Calculated properties

The reaction Si-CH3 + H2 → Si-H + CH4 of one molecule with one Si-CH3 bond in organosilicate glass (SiCOH) with two methyl groups to three Si (modelled as Si27C18O45H54) (at one 1.83 Å bond picked for a low transition state, with the attacked Si bonded to 3 O and 1 C, and the leaving C to 3 H and 1 Si at angles of 110°, 111° and 113° to the bond, with the molecule beside it, before it reacts) was studied in r2SCAN+rVV10 (remark: the glass is a bond-switching model), where its Bader charge of the attacked Si equals 3.15 e, its Bader charge of the leaving C equals -0.76 e, its Bader charge of the molecule's attacking H equals 0.00 e and its Bader charge of the transferred H equals 0.00 e.
The reaction Si-CH3 + NH3 → Si-NH2 + CH4 of one molecule with one Si-CH3 bond in amorphous SiCN:H with a hydrogen content of 39 at.% (simulation cell Si36N22C28H54) (one bond picked for low TS energy, initial length 1.87 Å, attacked Si coordination: 2 N + 2 C, leaving C coordination: 3 H + 1 Si (109°, 110°, 114° to the bond), values at the TS) was studied in r2SCAN+rVV10 (remark: the glass is a bond-switching model), where its Bader charge of the attacked Si equals 2.88 e, its Bader charge of the leaving C equals -0.47 e, its Bader charge of the molecule's N equals -1.52 e and its Bader charge of the transferred H equals 0.49 e.